Computed values

dried amorphous SiO2, with strained, exposed Si and 1.4 free OH per nm², O atom (bonded to C, and to Si of the surface) of intact adsorbed HCOOH, coverage 0.69 per nm²
functional: r2SCAN ΔSCF on r2SCAN+rVV10 geometries
remark: its lab check passed, but had no case like this; one small patch, and a learned potential made the glass; the surface is metastable, as it has a lower form; at best metastable, as a reacted form is lower; less sure, as electrons probably drifted into a level that the hole pulls down
core-level O 1s binding energy (from the vacuum level of the adsorbate-free surface, calibrated to one measured line): 540.96 eV
core-level O 1s binding-energy shift (relative to the substrate's own line): 2.79 eV
final-state (screening) part of the O 1s shift (relative to the substrate's own line): 0.07 eV